| Crystal | Space group | System | Method | Remark | Result |
|---|---|---|---|---|---|
| W2Ru2GeSi7 | P4mm | - | DFT-PBEsol | - | V/N 13.3 Å^3/atom |
| Li3Nb2VCo3Al3 | Imm2, no. 44 | - | DFT (LDA) | - | V/N 12.1 Å^3/atom |
| NaGaVO4 | I-4, no. 82 | - | DFT-PBEsol | - | aggregate shear-wave velocity VS 2.199 km/s; Debye temperature ΘD from the average sound velocity 297.3 K |
| ordered In0.2Ga0.8As0.2Sb0.8 | R3m, no. 160 | - | PET-OMat-S (machine-learned potential) | without LO-TO splitting | highest phonon wavenumber at q = 0 (without LO–TO splitting) 232 cm-1 |
| CsBaIrH6 | F-43m, no. 216 | - | DFT (LDA) | doubtful: it includes the strain energy of another functional's geometry | ΔEf -0.61 eV/atom |
| ordered Mg0.2Zn0.8S0.8Te0.2 | R3m, no. 160 | - | DFT (LDA) | doubtful: the gap is so narrow that the bands may be inverted | electron effective mass m* 0.13 m₀ |
| InAl2P2As | I-4m2, no. 119 | -1.2% uniaxial strain along [110] | MS2 | - | calculated lowest direct band-gap energy E_dir 2.126 eV |
| Ba2TiPtO6 | Fm-3m, no. 225 | - | PET-OMat-S (machine-learned potential) | without LO-TO splitting | highest phonon wavenumber at q = 0 (without LO–TO splitting) 702 cm-1 |
| Ba2LaNbO6 | I4/m, no. 87 | +0.8% uniaxial strain along [100] | DFT-HSE06 | - | calculated electronic band gap 4.59 eV |
| ordered Cd0.4Hg0.4Zn0.2S | R3m, no. 160 | - | DFT-PBEsol | - | ΔEf -0.48 eV/atom |
| AgCoSeS | Cm, no. 8 | - | DFT-r2SCAN | - | ΔEf -0.34 eV/atom |
| ordered Sc0.25Ga0.25Al0.5N | Cmmm, no. 65 | at 8 GPa | DFT-r2SCAN | - | d_max from Ga to its first coordination shell 2.058 Å; (V − V0)/V0 -2.979 % |
| PbSiC3 | R-3m, no. 166 | - | rVV10 | - | ΔEf 0.96 eV/atom |
| Sn4PbGeSi2 | Cm, no. 8 | +1.5% biaxial strain in the (001) plane | DFT-r2SCAN | - | V/N 30.5 Å^3/atom |
| HfNbMo3 | R3m, no. 160 | on the lattice of TaNbMo3 | DFT-r2SCAN | - | 300 K lattice-scattering resistivity in the basal plane 10.21 μΩ cm; ρph(300 K) along c 12.53 μΩ cm; dimensionless electron–phonon coupling λel-ph 0.361; average distance an electron travels between collisions at room temperature 8.997 nm |
| TaNiGa | F-43m, no. 216 | -2% biaxial strain in the (001) plane | optB88-vdW | - | elastic strain energy 12.00 meV atom⁻¹; average of the two in-plane principal stresses (tension taken as positive) -6.213 GPa |
| Li5Br4F | R-3m, no. 166 | - | LAK | - | electron effective mass m* 0.79 m₀ |
| cotunnite-type CaF2 | - | - | AM05 | doubtful: it includes the strain energy of another functional's geometry | energy relative to the fluorite phase 51.23 meV atom⁻¹ |
| Sr2CuO2Cl | R-3m, no. 166 | - | r²SCAN+rVV10 | doubtful | mh* (harmonic average over directions) 8.821 m₀ |
| Au2HgSiSSe3 | Cm, no. 8 | - | BEEF-vdW | - | calculated lowest direct band-gap energy E_dir 0.734 eV |
| Ag2In | Fd-3m, no. 227 | - | DFT-PBEsol | - | V/N 19.4 Å^3/atom |
| ordered K0.5Li0.5CuBr2 | I222, no. 23 | +1% uniaxial strain along [010], other dimensions held | DFT-HSE06 | - | calculated electronic band gap 3.47 eV |
| ordered MgSnP0.5As1.5 | C2, no. 5 | - | PBEsol0 | - | calculated electronic band gap 1.95 eV |
| InGaAlAs3 | P3m1, no. 156 | - | DFT-HSE06 | - | calculated lowest direct band-gap energy E_dir 1.023 eV |